Calculated properties

Crystal	Space group	Functional	Remark	Result
OsHBr6	C2/m	rVV10	doubtful: the gap is so narrow that the bands may be inverted	hole mass (harmonic mean over directions) 1.006 m_e
defect chalcopyrite cadmium aluminum sulfide	I-4	DFT (PBEsol)	doubtful	hole mass (harmonic mean over directions) 2.123 m_e
As2SSe2	R-3m	N12	doubtful	hole mass (harmonic mean over directions) 0.388 m_e
LiCd2GaTe4	I-42m	r2SCAN meta-GGA	-	hole mass (harmonic mean over directions) 0.315 m_e
MgZn7S8	P3m1	mTASK	-	hole mass (harmonic mean over directions) 0.541 m_e
NbPtGa	F-43m	DFT-LDA	doubtful	hole mass (harmonic mean over directions) 0.157 m_e
barium metaniobate	C2/m	DFT (PBEsol)	doubtful	hole mass (harmonic mean over directions) 1.330 m_e
CdHgZn4Se6	P3m1	r2SCAN meta-GGA	-	hole mass (harmonic mean over directions) 0.322 m_e
K4SSe	C2/m	r2SCAN+rVV10	doubtful	hole mass (harmonic mean over directions) 1.053 m_e
Cs4TeSe	P4/mmm	vdW-DF3-opt2	doubtful	hole mass (harmonic mean over directions) 1.927 m_e
BaPdO3	P63/mmc	PBEsol+U	-	hole mass (harmonic mean over directions) 2.910 m_e; highest zone-centre vibration of the computed cell 593.9 cm⁻¹
SnGeSi2O8	P2/m	r2SCAN meta-GGA	-	hole mass (harmonic mean over directions) 1.336 m_e
Mg2SnGeN4	I-4	AK13	-	hole mass (harmonic mean over directions) 0.937 m_e
Zr2Ni2GaSb	I-42d	DFT (PBEsol)	doubtful	hole mass (harmonic mean over directions) 0.730 m_e
K2ThPbSeS3	Pm	LAK	-	hole mass (harmonic mean over directions) 0.738 m_e
Al4BAs5	R3m	revTPSS	-	hole mass (harmonic mean over directions) 0.197 m_e
Sr3SeTe2	P-3m1	DFT (PBEsol)	-	hole mass (harmonic mean over directions) 0.365 m_e; shear modulus (Hill average) 23.89 GPa; Young's modulus (Hill average) 59.40 GPa; elastic constant C11 68.11 GPa; elastic constant C12 19.90 GPa
In2SiGeS6	Cm	SG4	doubtful	hole mass (harmonic mean over directions) 0.664 m_e
HfSiC2	P6_3mc	DFT (PBEsol)	-	hole mass (harmonic mean over directions) 0.379 m_e; shear modulus (Hill average) 56.36 GPa; Young's modulus (Hill average) 152.6 GPa; elastic constant C11 291.2 GPa; elastic constant C12 101.4 GPa
Sr2Zn3CdO6	C2	TASK	doubtful	hole mass (harmonic mean over directions) 1.139 m_e
MgCd2ZnTe4	R3m	AM05+U	-	hole mass (harmonic mean over directions) 0.229 m_e
LaBiO2I2	P4mm	r2SCAN-L	-	hole mass (harmonic mean over directions) 0.800 m_e
Cs3KAu2P2	Pm	DFT (PBEsol)	-	hole mass (harmonic mean over directions) 1.382 m_e; shear modulus (Hill average) 7.03 GPa; Young's modulus (Hill average) 18.89 GPa; Poisson's ratio (Hill average) 0.343; longitudinal speed of sound in a polycrystal 2.255 km/s
CaClI	C2/m	EV93	doubtful	hole mass (harmonic mean over directions) 1.407 m_e
RbTaSe2	P-6m2	TASK	-	hole mass (harmonic mean over directions) 0.673 m_e
GaAlSe3	Cc	DFT (PBEsol)	doubtful	hole mass (harmonic mean over directions) 0.488 m_e
AuAlSeS	Pma2	vdW-DF3-opt1	-	hole mass (harmonic mean over directions) 0.314 m_e; highest zone-centre vibration of the computed cell 474.6 cm⁻¹; energy of mixing from AuAlS2 and AuAlSe2 in the Pccm structure 1.569 meV/atom
Na2Ca2AsP	P-4m2	DFT-LDA	doubtful	hole mass (harmonic mean over directions) 2.415 m_e
YTaN2O	Ima2	DFT (PBEsol)	-	hole mass (harmonic mean over directions) 1.593 m_e; shear modulus (Hill average) 106.7 GPa; Young's modulus (Hill average) 276.2 GPa; Poisson's ratio (Hill average) 0.295; longitudinal speed of sound in a polycrystal 6.555 km/s
Sb3ScSe2S2Te2	Cm	r2SCAN+D3(BJ)+SOC	-	hole mass (harmonic mean over directions) 0.663 m_e
BaLaCuS3	Cmcm	DFT (PBEsol)	-	hole mass (harmonic mean over directions) 0.692 m_e
MgZnSn2As4	Pc	r2SCAN meta-GGA	-	hole mass (harmonic mean over directions) 0.168 m_e